Calculated properties

B3LYP predicts that GdRu2 (P63/mmc) has a local spin moment on Gd of 7.19 Bohr magnetons and a local spin moment on Ru of 0.78 Bohr magnetons. vdW-DF2 gives GdPdBi (F4̄3m, no. 216) a local spin moment on Gd of 6.92 Bohr magnetons. HSE06+D3 gives GdFeO3 (Pnma) a local spin moment on Gd of 6.86 Bohr magnetons and a local spin moment on Fe of 3.96 Bohr magnetons. BEEF-vdW gives GdSi (Pnma, no. 62) a local spin moment on Gd of 7.04 Bohr magnetons. BEEF-vdW gives Ba₂GdInSe₅ (Cmc2₁, no. 36) a local spin moment on Gd of 6.89 Bohr magnetons. HSE06+D3 predicts that C15 GdFe2 (Fd-3m) has a local spin moment on Gd of 7.74 Bohr magnetons and a local spin moment on Fe of 2.91 Bohr magnetons. AM05 predicts that Gd₃Ga₅O₁₂ (Ia3̄d, no. 230) has a local spin moment on Gd of 6.82 Bohr magnetons. HSE06+D3 gives perovskite GdMnO₃ a local spin moment on Gd of 6.86 Bohr magnetons and a local spin moment on Mn of 3.28 Bohr magnetons. B3LYP gives GdC2 (I4/mmm) a local spin moment on Gd of 6.96 Bohr magnetons. revPBE predicts that Gd₄GaSbS₉ (Aea2, no. 41) has a local spin moment on Gd of 6.90 Bohr magnetons.